Formula & Symmetry & Functional & Remark & ΔH$_{mix}$ relative to Ti$_3$Co$_4$Zn (R$\bar{3}$m) and Ti$_3$Ni$_4$Zn (R$\bar{3}$m) [meV/atom] \\
\hline
Ti$_3$Co$_2$Ni$_2$Zn & No. 8 & r2SCAN & doubtful & 14.44 \\